Calculated properties

[GFN1-xTB (tight binding)] NbW₂S₆, free-standing 2D crystal, +2% equibiaxial in-plane strain: electronic DOS in a window of about ±0.2 eV centered on the Fermi energy = 0.620 states/eV per atom, energy relative to the unstrained structure = 7.833 meV atom⁻¹, mean in-plane 2D stress (positive = tensile) = 2.029 N/m
[GGA-PBE] In₂Ga₂P₃Sb [No. 38], uniaxially strained by -2.4% along [100]: energy relative to the unstrained structure = 4.275 meV atom⁻¹, uniaxial stress σ (positive in tension) = -2.222 GPa
[CHGNet 0.3.0 (machine-learned potential)] SrAl2ZrO6 [Imm2], at 3 GPa: mean atomic volume = 10.5 Å³/atom
[LDA+SOC] scandium monotelluride [No. 225]: theoretical band gap = 0.00 eV
[SevenNet-0 (machine-learned potential)] ordered Mg₀.₄Zn₀.₆O [No. 44], -1.5% (010) biaxial strain: energy relative to the unstrained structure = 3.648 meV atom⁻¹, avg. in-plane stress (+ = tension) = -3.153 GPa
[SevenNet-0 (machine-learned potential)] ordered In₀.₅Ga₀.₅Sb [No. 46]: bulk modulus = 37 GPa
[HSEsol] beta-TaNO: theoretical band gap = 3.03 eV [expt.: band gap 2.5 eV]
[Stillinger-Weber (force field)] Cd₆S₃Se₂Te [No. 8], uniaxially strained by -1% along [100]: energy relative to the unstrained structure = 0.687 meV atom⁻¹, uniaxial stress σ (positive in tension) = -0.829 GPa